SrMg2N2 in P4mm, neutral interstitial Li atom, 30-site supercell, all Δμ = 0 relative to the elemental phases
functional: MACE-MPA-0 (machine-learned potential)
E_form: 0.24 eV

IrCu2Al3 in P4/mmm, neutral Cu vacancy, 24-site supercell, all Δμ = 0 relative to the elemental phases
functional: PBEsol
E_form: 0.26 eV